Crystal, Space group, Method, Formation energy from the elements [eV/atom]
RbKS, P4/nmm, DFT-r2SCAN, -1.21